## Al-site Mo at the [001] symmetric tilt Σ5 (210) boundary in the L1₂ intermetallic Al3Sc, 1 solute atom per 1.12 nm²
r2SCAN results
remark: not checked against measurements
E_seg,min (from a substitutional site in bulk Al3Sc, negative if bound): -0.85 eV

## Al substituting for Sc at the coincidence interface of Al3Sc(111) with Ti-terminated TiN(111), antisite in place of Sc, 1.3 Å away from the interface plane, areal density one antisite per 0.87 nm², 1:4 cell matching, rotation angle 0°, TiN in-plane strains of -3.4% and -3.4%
r2SCAN results
remark: not checked against measurements; an idealized interface, with no sites tried inside the TiN
impurity segregation energy with respect to a substitutional lattice site in bulk Al3Sc (negative if bound): -1.59 eV

## Mn substituting for Al at the coincidence interface of Al3Sc(111) with O-terminated α-quartz SiO2(0001), substituting on the most open Al site, one solute atom per 0.87 nm², matched at 3:4 surface cells, rotated by 30°, SiO2 strained by 1.7% and 1.7%
r2SCAN results
remark: not checked against measurements; an idealized interface, with no sites tried inside the SiO2; the partner has distorted; a lower structure may exist
impurity segregation energy with respect to a substitutional lattice site in bulk Al3Sc (negative if bound): 0.34 eV

## S substituting for Al at the coincidence interface of Al3Sc(111) with N-terminated WC-type TaN(0001), 1 solute per 0.87 nm², 1:4 surface unit cell match, twist angle 0°, TaN strain -1.6% and -1.6%
PBEsol results
remark: not checked against measurements; an idealized interface, with no sites tried inside the TaN
E_seg,min (from a substitutional site in bulk Al3Sc, negative if bound): -0.40 eV

## P replacing Al at the coincidence interface between Al3Sc(111) and Ti(0001), one impurity atom per 0.87 nm², near-coincidence match of 1:4 surface cells, in-plane rotation 0°, misfit accommodated by straining the titanium -1.6% and -1.6%
RPBE results
remark: not checked against measurements; an idealized interface, with no sites tried inside the Ti; a lower structure may exist; a lower, rearranged form isn't counted
E_seg,min (from a substitutional site in bulk Al3Sc, negative if bound): -0.87 eV

## Sc substituting for Al at the coincidence interface of Al3Sc(111) with two sheets of graphene, one antisite atom per 0.87 nm², matched at 3:16 surface cells, rotated by 30°, graphene strained by 1.8% and 1.8%
rev-vdW-DF2 results
remark: not checked against measurements; an idealized interface, with no sites tried inside the graphene; the antisite atom relaxes over 1 Å off that site
E_seg,min (from a substitutional site in bulk Al3Sc, negative if bound): -0.95 eV